Simulation summary

r2SCAN predicts that Co substituting for Si at the coincidence interface of tetragonal WSi2(110) with Ti-terminated TiN(111) (area per solute 0.71 nm², supercell with 4:9 surface cells, rotation angle 0.2°, in-plane strains in TiN of 1.2% and 0.4%) (remark: not checked against measurements; an idealized interface, with no sites tried inside the TiN; may not be fully relaxed) has a segregation energy from a substitutional site in bulk WSi2 (negative if bound) (most stable site) of -0.71 eV.
HSE06 predicts that interstitial W in Al7BN8 (Cm) (alloy with an ordered atomic arrangement) (remark: a lower state may be missing; spin-orbit coupling matters here, and is left out; less sure for a partly filled d or f shell; the host's gap may be too narrow; this method missed its lab check) has a transition level above valence band (+2/+1) of 1.71 eV, a transition level below conduction band (+2/+1) of 3.34 eV, a transition level above valence band (+1/0) of 2.28 eV and a transition level below conduction band (+1/0) of 2.76 eV.